Computed values

## 4H-SiC (P63mc), Co on C's site, 4H polytype, quasi-cubic (k) C site, charge -1, Co relaxed off the site, like an interstitial beside a vacancy
HSE06 (partly with r2SCAN force constants) + T-matrix results
remark: not checked against measurements; the defect's scattering is probably a little low; a charged defect's resonance can depend on the cell's size; from a small supercell, whose images affect the defect strongly
minimum resonant phonon-scattering frequency, sharp or broad, from the phase shifts δ(ω): 5.4 THz

## diamond (C), substitutional W impurity, charge -1, spin 1/2, about D2d symmetry, nucleus: C with 3 C at 1.50 Å and 1 W at 1.86 Å, 1.86 Å from the atom with the most spin, mean of 4 alike
r2SCAN on HSE06 geometries results
remark: in a test radical the isotropic part was over 25% off the all-electron value
carbon-13 contact hyperfine coupling: -12.5 MHz
dipolar ¹³C hyperfine coupling constant T (A∥ = a<sub>iso</sub> + 2T): 0.77 MHz

## Ir(acac)3* → Ir(acac)2* + acac* on CH<sub>3</sub>-modified Ir(211) (CH<sub>3</sub> coverage 5.5 nm⁻²), 1.82 nm² cell, acac: acetylacetonate
optB88-vdW//rev-vdW-DF2 results
remark: the same calculation in rev-vdW-DF2 missed its lab check on clean surfaces' barriers; the clean surface's value is doubtful
ΔE<sub>a</sub>,app (covered − clean), with gas-phase reference states: 3.30 eV

## amorphous In-Ga-Zn oxide (In:Ga:Zn = 2:1:3), O atom (bonded to 1 In and 3 Zn; 2.65 Å from the defect) at an O vacancy holding one H (charge -1; as H on metal; the missing O was bonded to 2 In and 2 Zn; nearest metals Zn at 1.7 Å, In at 1.8 Å, Zn at 2.0 Å, In at 2.4 Å and In at 3.5 Å)
DFT-r2SCAN results
remark: such values missed their lab check; a learned potential made the glass; it may ionize in a larger cell; metals trap two of the electrons, and in HSE06 such forms are almost never as stable as charge +1
C_Q (e²qQ/h) of ¹⁷O: -2.84 MHz
EFG tensor asymmetry: 0.50

## amorphous In-Ga-Zn oxide (In:Ga:Zn = 1:1:4), Zn atom (neighbours O at 1.96, 1.98 and 1.99 Å; H at 1.64 Å; nearest metal Zn at 2.97 Å; 1.64 Å from the defect) at interstitial H (charge -1; as H on metal; nearest metals Zn at 1.6 Å, Zn at 1.7 Å, Ga at 3.0 Å, Ga at 3.1 Å and Zn at 3.6 Å)
LAK ΔSCF on r2SCAN geometries results
remark: not checked against measurements; a learned potential made the glass; usually not the lowest form at this charge; without the cell's charged background, about 0.2 eV higher per unit of positive charge
ΔE<sub>B</sub>(Zn 2p) with respect to the pristine-film Zn average: -0.11 eV

## AlN(10-10) surface with every top-layer Al capped by one OH and every top-layer N capped by one H, reaction O-H* + Si2Cl6 → O-Si(SiCl3)Cl2* + HCl (first ligand exchange; SiCl3 = trichlorosilyl), cell cross-section 0.93 nm² parallel to the surface
rev-vdW-DF2//r2SCAN+rVV10 results
remark: not checked against measurements
precursor-state adsorption energy before reaction (negative = bound): -0.52 eV
overall reaction energy, from separated reactants to separated products: -0.70 eV
reaction energy from separated reactants to separated products, best site found: -0.82 eV
E<sub>rxn</sub> with the gaseous product still adsorbed, relative to the separated reactants: -0.81 eV
energy needed to release the adsorbed product into the gas phase: 0.11 eV

## amorphous InZnO_x (In/Zn = 1/3), In atom (bonded to 5 O; 3.76 Å from the defect) at an O vacancy with one H 3.0 Å away (charge -1; as H on metal; the missing O was bonded to 1 In and 3 Zn; the metals nearest to the vacant site are Zn at 1.4 Å, Zn at 1.5 Å, In at 2.1 Å, Zn at 2.5 Å and Zn at 3.2 Å)
HSE06 on r2SCAN geometries results
remark: such values missed their lab check, which had only other elements; a learned potential made the glass; it may ionize in a larger cell; metals trap two of the electrons, and in HSE06 such forms are almost never as stable as charge +1; the sign means little, as η is near 1
¹¹⁵In NQCC (C_Q): -141 MHz

## amorphous HfO2 on amorphous InGaZnO4, O atom (bonded to 3 Ga at 1.88 to 2.00 Å; 2.9 Å from the defect's centre; 4.8 Å into the amorphous InGaZnO4 from the other interface) at an O vacancy (charge 0; 6.5 Å into the amorphous InGaZnO4 from the interface) in a stack
HSE06 ΔSCF results
remark: atoms' shifts narrowly missed their lab check; one small model of the interface
O 1s core-level shift with respect to the mean binding energy in the interior of a-InGaZnO<sub>4</sub> without the defect: 0.72 eV